At the DFT (PBEsol) level, Mn3Co6Ga2Sn [P-3m1] (-1.2% uniaxial strain along [0001]) shows a ⟨ε_⊥⟩ of 0.269 %.
According to DFT (PBEsol), Pt₂In₃ [P3̄m1, no. 164] has a density of states within about 0.2 eV of the Fermi energy of 0.253 states/eV per atom.
According to PBEsol+D3(BJ), InGaNSb [Pmm2, no. 25] has a theoretical energy gap of 0.00 eV.
At the PBE0@PBE level, MgCdZn₂O₄ [P3m1, no. 156] (biaxially strained by +1.5% in the (112̄0) plane) shows a theoretical energy gap of 2.70 eV.
At the GFN1-xTB (tight binding) level, NbW₃S₈ [P6̄m2, no. 187] shows a lowest zone-centre optic mode frequency (negative when imaginary) of 12.47 cm⁻¹.
At the DFT (PBE) level, Sc2Ni12P7 [P-6] shows a maximum site-projected spin moment of 0.000 Bohr magnetons.
According to DFT (LDA), Zn₃Al₂SnO₈ [Cm, no. 8] (remark: doubtful: it includes the strain energy of another functional's geometry) has a ΔH_f of -2.39 eV atom⁻¹.
At the hybrid DFT (HSE06) level, cubic GaN (with the lattice vectors of AlN) shows a theoretical energy gap of 3.47 eV. When unstrained GaN (cubic, F-43m) is measured, the band gap is 3.23 eV (300 K).
At the rev-vdW-DF2 level, Ge₂As₂Te₅ [P3̄m1, no. 164] (biaxially strained by +1.2% in the (0001) plane) shows an E(ε) − E(0) of 2.073 meV per atom and an average in-plane stress (σ_xx + σ_yy)/2 (tensile > 0) of 0.955 GPa.
According to DFT (r2SCAN), RbK₂Mn₂F₇ [I4/mmm, no. 139] (biaxially strained by +0.5% in the (001) plane) (remark: not the ground state) has a lowest zone-centre optic mode frequency (negative when imaginary) of 61.33 cm⁻¹.
At the HSE06@PBE level, spinel CdIn₂O₄ (-3% biaxial (110) strain at constant perpendicular cell length) shows a theoretical energy gap of 2.52 eV.
At the PET-OMAD-S (machine-learned potential) level, NbSiC2 [P63mc] shows a lowest zone-centre optic mode frequency (negative when imaginary) of 44.96 cm⁻¹.
At the SCAN level, Ag₃Ga₃Sn₂ [Pmm2, no. 25] shows a theoretical energy gap of 0.00 eV.
At the DFT (r2SCAN) level, Sr3SnI8 [P3m1] shows a theoretical energy gap of 2.22 eV.
At the PBE+D3(BJ) level, Mo₄Se₇Te [Pm, no. 6] shows a K_0 of 55 GPa.
According to PET-OMAD-S (machine-learned potential), a sheet of Sn3S5Se has an average in-plane Young's modulus of the sheet of 62.30 N/m.
At the DFT (PBEsol) level, Ru4GeSi3 [R3] (+1.5% uniaxial strain along [0001]) shows a unit-cell parameter a of 6.634 angstrom, a unit-cell edge length c of 8.379 angstrom, a calculated density of 8.755 g/cm³, a mean nearest-neighbour (NN) spacing of 2.397 angstrom, a minimum first-shell coordination distance d_min of Ge of 2.445 angstrom and a maximum first-shell bond length around germanium of 2.953 angstrom.
At the DFT (LDA) level, alpha-GaPO4 [P3121] (at 4 GPa) shows a unit-cell parameter a of 4.662 angstrom, a unit-cell edge length c of 10.82 angstrom, a calculated density of 4.030 g/cm³, a mean nearest-neighbour (NN) spacing of 1.577 angstrom, a minimum first-shell coordination distance d_min of O of 1.532 angstrom and a maximum first-shell bond length around oxygen of 1.534 angstrom. Experiment gives GaPO4 (trigonal, P3121) at ambient pressure a density of 3.567 g/cm³. Experiment gives GaPO4 (α-quartz homeotype, P3121) at ambient pressure a = 4.901, c = 11.048 Å (single crystal, 298 K).
According to DFT (PBE), cubic ZrOS has a theoretical energy gap of 2.46 eV.
According to DFT (PBE), In5AlP6 [Pm] (+2% biaxial strain in the (001) plane, other dimensions held) has a mean nearest-neighbour (NN) spacing of 2.540 angstrom, a minimum first-shell coordination distance d_min of In of 2.578 angstrom and a maximum first-shell bond length around indium of 2.664 angstrom.
At the DFT (PBEsol) level, a freestanding sheet of WMoS₄ (+3.2% uniaxial strain along the shortest lattice vector) shows a VBM depth below vacuum of 5.85 eV.
According to DFT (r2SCAN), antifluorite Mg₂Ge [Fm3̄m, no. 225] has a volume of 21.4 Å^3/atom.
At the PET-OMat-S (machine-learned potential) level, BaNdV2O5 [P4/mmm] shows an elastic modulus C44 of 57.74 GPa, a Poisson's ratio ν_H in the Hill approximation of 0.291, an aggregate compressional wave velocity V_P of 5.874 km s⁻¹, a speed of sound (shear waves, polycrystal) of 3.191 km s⁻¹ and a Debye temperature from elastic constants of 441.8 K.
At the HSE06@PBE level, calcite-type MgCO₃ shows a theoretical lowest direct bandgap of 7.705 eV.
According to PET-OMat-S (machine-learned potential), La3YAl4O12 [Im-3m] (at 12 GPa) has a lowest zone-centre optic mode frequency (negative when imaginary) of -113.8 cm⁻¹.
According to DFT (PBEsol), LaNbSe₄ [P4̄m2, no. 115] (pressure: 4.5 GPa) has a volume of 23.6 Å^3/atom.
At the DFT (r2SCAN) level, CaGa₂PbO₆ [R3̄, no. 148] (pressure: 3 GPa) shows a volume of 13.3 Å^3/atom.
According to bond-order (force field), CdZnTe₂ [P3m1, no. 156] (biaxially strained by -0.8% in the (0001) plane) has a volume of 30.4 Å^3/atom.
According to DFT (PBE), wurtzite SiC (from an initial WZ structure) has a ΔE relative to P63mc (form 1) of 3.43 meV per atom.
At the DFT (PBEsol) level, Mg₆S₄TeSe [P3, no. 143] (biaxially strained by -1.2% in the (0001) plane) shows an E(ε) − E(0) of 1.794 meV per atom and an average in-plane stress (σ_xx + σ_yy)/2 (tensile > 0) of -0.977 GPa.
At the PET-MAD-S 1.6 (machine-learned potential) level, TaNbP₂ [Imm2, no. 44] (biaxially strained by -3% in the (010) plane) shows a volume of 15.3 Å^3/atom.
At the DFT (PBE) level, a freestanding sheet of WS₂ (under an in-plane biaxial strain of +1%) shows an electron affinity of 4.07 eV.